Simulation summary

3C-SiC (F-43m) with S on 6.25% of the Si sites (3.0×10²¹ cm⁻³) (periodic array of neutral dopants, at the undoped r2SCAN lattice, site symmetry 3m, no spin-orbit coupling) was studied in HSE06 on r²SCAN geometries (remark: not checked against measurements; another form is close in energy, and other methods may prefer it), where its computed eigenvalue gap between occupied and empty bands of the doped system on the k-mesh used equals 0.874 eV.